Compound, Space group, Case, Theory, Mean electron mass [m_e]
chalcopyrite CdSiAs2, I-42d, -0.75% biaxial strain in the (100) plane, PBEsol, 0.05
In2Si2O7, Fd-3m, +1.8% shear strain between [001] and [110], r2SCAN, 0.30